| formula | system | method | remark | quadrupole coupling C_Q of ⁶⁷Zn [MHz] |
|---|---|---|---|---|
| amorphous InGaZnO4 of low density (5.24 g/cm³) | Zn atom (bonded to 4 O; 2.97 Å from the defect) at an O vacancy holding two H (charge +2; as one H on metal and a hydroxyl; the missing O was bonded to 1 In, 1 Ga and 1 Zn; nearest metals Ga at 1.6 Å, Zn at 2.0 Å, Zn at 3.0 Å, In at 3.0 Å and In at 3.6 Å) | LAK on r²SCAN geometries | such values missed their lab check; a learned potential made the glass | 29.4 |